* Sb$_4$Se$_3$Te$_3$ [No. 2]: PBE+D3(BJ) computed energy of the lowest unoccupied state relative to the highest occupied state 0.051 eV
* w-InN: GGA-PBEsol computed energy of the lowest unoccupied state relative to the highest occupied state 0.000 eV, computed maximum gap around the Fermi energy 0.201 eV [lab value: band gap 0.7 eV (wurtzite, 298 K, approximate)]
* CdHg$_5$Te$_6$ [No. 157], neutral vacant Hg site (site 1 of 2), 36-site supercell: PW91 computed energy of the lowest unoccupied state relative to the highest occupied state 0.000 eV
* InGaPAs [C222], Ge substituting for P (next to 4 In), under -2.4% of biaxial strain in the (110) plane (on the ordered crystal's own axes), 12.5% Ge: GGA-PBE computed energy of the lowest unoccupied state relative to the highest occupied state 0.000 eV
* alpha-B [R-3m], neutral B interstitial, 48-atom cell: GGA-PBEsol computed energy of the lowest unoccupied state relative to the highest occupied state 0.000 eV
* BiSb$_3$Se$_3$Te$_3$ [No. 8], neutral vacant Se site (site 2 of 3), 30-site supercell: HSE06@PBE (remark: doubtful: the step to a band edge, which was taken from another method's bands, may not hold here) computed energy of the lowest unoccupied state relative to the highest occupied state 0.063 eV
* AlGaPAs [No. 25], neutral vacant As site, 32-site supercell: GGA-PBEsol (remark: doubtful: the moment doesn't fit the electron count, so bands are partly filled on this k-mesh) computed energy of the lowest unoccupied state relative to the highest occupied state 0.000 eV
* In$_2$AlAs$_2$Sb [No. 156], neutral vacant Sb site, 24-site supercell: HSE (remark: doubtful: the step to a band edge, which was taken from another method's bands, may not hold here) computed energy of the lowest unoccupied state relative to the highest occupied state 0.000 eV
* WMoS$_3$Se [No. 156], neutral S-on-Mo antisite defect, 24-site supercell: HSE (remark: doubtful: the step to a band edge, which was taken from another method's bands, may not hold here) computed energy of the lowest unoccupied state relative to the highest occupied state 0.000 eV
* Mo$_4$SSe$_3$Te$_4$ [No. 156]: r2SCAN+rVV10 computed energy of the lowest unoccupied state relative to the highest occupied state 0.098 eV
* Ti$_2$Si$_3$C$_5$ [No. 160], neutral vacant C site (site 4 of 5), 40-site supercell: GGA-PBEsol (remark: doubtful: the moment doesn't fit the electron count, so bands are partly filled on this k-mesh) computed energy of the lowest unoccupied state relative to the highest occupied state 0.000 eV
* ZrTe$_5$ [No. 63], W atom occupying a Zr lattice site, 1 out of 6: rev-vdW-DF2 (remark: doubtful: the moment doesn't fit the electron count, so bands are partly filled on this k-mesh) computed energy of the lowest unoccupied state relative to the highest occupied state 0.000 eV
* TiZrS$_4$ [No. 164], P atom occupying a S lattice site (site 1 of 4), with 12.5% phosphorus: DFT-LDA computed energy of the lowest unoccupied state relative to the highest occupied state 0.000 eV
* In5As4Sb [Cm], Pb substituting for In (site 1 of 5), 20% Pb: GGA-PBEsol computed energy of the lowest unoccupied state relative to the highest occupied state 0.000 eV
* SnSi3 [R3m]: GGA-PBEsol computed energy of the lowest unoccupied state relative to the highest occupied state 0.102 eV
* SiGe [No. 156], Al atom occupying a Si lattice site (next to 3 Ge and 1 Si), 1 out of 12: GFN1-xTB (tight binding) computed energy of the lowest unoccupied state relative to the highest occupied state 0.000 eV
* tetradymite-type Sb2SeTe2 [R-3m], under +2% of biaxial strain in the (0001) plane: PBE+D3(BJ) computed energy of the lowest unoccupied state relative to the highest occupied state 0.000 eV
* InGaAs$_2$ [No. 156], neutral vacant As site (site 3 of 6), 48-site supercell: HSE (remark: doubtful: the step to a band edge, which was taken from another method's bands, may not hold here) computed energy of the lowest unoccupied state relative to the highest occupied state 0.000 eV
* TlInP$_2$ [No. 8], Ge atom occupying a P lattice site (next to 1 In and 3 Tl), -2% (11$\bar{2}$0) biaxial strain ({110} of the parent cubic lattice), 25% Ge-doped: DFT-LDA computed energy of the lowest unoccupied state relative to the highest occupied state 0.000 eV
* α-GeTe, neutral vacant Te site, 32-site supercell: GGA-PBE (remark: doubtful) computed energy of the lowest unoccupied state relative to the highest occupied state 0.125 eV
* CdHg$_3$Te$_4$ [No. 215], Ga atom occupying a Cd lattice site, 1 out of 4: GGA-PBE computed energy of the lowest unoccupied state relative to the highest occupied state 0.000 eV
* Ge$_9$Si [No. 8]: DFT-LDA computed energy of the lowest unoccupied state relative to the highest occupied state 0.190 eV
* CdZn$_2$O$_3$ [No. 186], N atom occupying an O lattice site (next to 4 Zn), 1 out of 18: GGA-PBEsol (remark: doubtful: the moment doesn't fit the electron count, so bands are partly filled on this k-mesh) computed energy of the lowest unoccupied state relative to the highest occupied state 0.000 eV
* Ge$_7$Sn [No. 156], neutral Ge-on-Sn antisite defect, +3% biaxial strain in the (0001) plane, 32-atom supercell: GGA-PBE computed energy of the lowest unoccupied state relative to the highest occupied state 0.000 eV